Calculations on Ag5In2Sn (Pmmm, #47) with SOGGA11 (remark: doubtful: the k-mesh, or the interpolation on it, may be too coarse) yield a density of states N(E) averaged over approximately EF ± 0.4 eV of 0.330 states/eV per atom.
Calculations on Rb3KSn2I12 (P1) with r2SCAN meta-GGA (remark: doubtful) yield a hole effective mass (harmonic mean over directions) of 1.626 m0.
With HSE06 hybrid DFT, we obtain for a (110)-oriented surface of Ba4Mg5Y (P4/mmm, #123) (5.8 Å film) an electron work function of 2.5 eV.
With HSE06 hybrid DFT, we obtain for a (010)-oriented surface of IrNi5 (Cm, #8) (5.1 Å film) a density of states N(E) averaged over approximately EF ± 0.2 eV of 0.203 states/eV per atom, a spin polarization near the Fermi level of -9.93 % and a maximum atom-resolved spin moment of 1.168 Bohr magnetons.
Calculations on Ta3W4Mo2 (P-3m1, #164) with DFT (PBEsol) yield a compression modulus of 274 GPa.
With r2SCAN meta-GGA, we obtain for neutral molybdenum on the tantalum site (MoTa) (site 1 of 2) in Ta2W2MoSi10 (Fmm2, #42) (45-atom cell) an average outward relaxation of the first-neighbor shell around the defect of -0.020 Å and a maximum atomic displacement in the host lattice of 0.031 Å.
With DFT-LDA, we obtain for a (0001)-oriented surface of rhombohedral Ni3Se2 (4.7 Å film) (remark: doubtful: it includes the strain energy of another functional's geometry) a surface formation energy of 1.6 J m-2.
With GFN1-xTB (tight binding), we obtain for SnGe9 (I-4m2) a density of states N(E) averaged over approximately EF ± 0.4 eV of 0.076 states/eV per atom.
With HSE12s, we obtain for neutral aluminum on the ruthenium site (AlRu) in RuCoCu2Al6 (P3m1, #156) (40-atom cell) a density of states N(E) averaged over approximately EF ± 0.4 eV of 0.210 states/eV per atom.
With r2SCAN meta-GGA, we obtain for Sn substituting for In (14-fold site) in SrCaLa2In4 (R-3m) (1 in 16) an a-axis lattice constant of 5.587 Å, a c-axis lattice parameter of 27.46 Å, a mean dopant–neighbour distance over the 14 closest atoms of 3.686 Å and a ΔV_atom/V_atom of -0.121 %.
Calculations on ScV3Ru4 (P4/mmm, #123) with PET-OMat-S (machine-learned potential) yield a volume of 14 A^3/atom.
Calculations on Ga substituting for B (9-fold site) in V2MoB4 (Immm) (1 in 20) with r2SCAN meta-GGA yield an a-axis lattice constant of 3.052 Å, a lattice parameter b of 3.112 Å, a c-axis lattice parameter of 13.45 Å, a mean dopant–neighbour distance over the 2 closest atoms of 2.020 Å and a ΔV_atom/V_atom of 3.228 %.